Simulation summary

Compound & Symmetry & Case & Method & Result \\
\hline
Bi1 Nb1 O6 Sr2 & Pmm2, no. 25 & at 4 GPa & DFT (PBEsol) & lattice constant a 3.960 angstrom; lattice constant b 7.665 angstrom; c 5.163 angstrom; mass per unit volume 6.073 g/cm3; mean NN distance 2.074 angstrom; smallest first-neighbour distance of strontium 2.366 angstrom \\
Ge1 Si2 & Cm, no. 8 & -2% uniaxial strain along [100] & GFN1-xTB (tight binding) & strain-induced change in total energy 2.928 meV atom⁻¹; uniaxial stress σ (positive in tension) -2.070 GPa \\